Calculated properties

Calculations on Ti₂₄BN₁₅ (R3) (spin polarisation off) with DFT-r2SCAN yield a formation energy of -1.54 eV per atom.

With an optimally tuned hybrid with spin-orbit coupling, we obtain for ZnAl₄S₇ (Pmn2₁) a calculated band gap of 5.32 eV.

With DFT-r2SCAN, we obtain for NiIrO4 (Cmmm) a shear modulus of 90 GPa and a Young's modulus of elasticity of 236 GPa.

With DFT-HSE06, we obtain for Ba₂O(SeO₄) (P2₁/c) a calculated lowest direct bandgap of 3.35 eV.